1. Al at the Ir(111)/Ti(0001) coincidence interface, area per solute 1.02 nm², surface cell ratio 16:13, relative rotation 13.9°, residual Ti strain 2.7% / 2.7%: DFT (PBEsol) (remark: not checked against measurements; an idealized interface, with no sites tried inside the Ti; the interface's composition is only metastable; a lower structure may exist) E_seg,min (from a bulk Ir substitutional site, negative if bound) -0.05 eV
2. Zn segregated at the Σ5 (310)[001] symmetric tilt grain boundary in fcc Ir, solute at the Ir site with the most free volume, 1 atom per 0.94 nm²: r2SCAN meta-GGA (remark: this method missed its lab check) energy of the segregated solute minus that of the solute on a substitutional site in bulk Ir -0.31 eV